Calculated properties

crystal  space group  system  method  remark  result
the aqueous cleavage of the Si-Si bond of SiH(OH)2-SiH3 (a cluster model of silicon) by HF with H3O⁺  -  3 further explicit waters, etchant at 1 mol/L, its parts already together, associative path  DLPNO-CCSD(T)/CBS//B3LYP-D4 plus ωB97M-V/SMD solvation  this method missed its lab check; the change with temperature is unreliable  log10 of the Eyring rate per bond in s⁻¹ (80 °C, 1 mol/L of preassociated etchant) -4.4
wurtzite AlN  P63mc  Mn on Al's site, charge -1, spin 5/2, about C3v symmetry, nucleus: Mn with 4 N at 2.06 to 2.08 Å, part of the defect and with the most spin  r²SCAN on HSE06 geometries  -  net spin on the atom (in its Voronoi cell) 4.440 electrons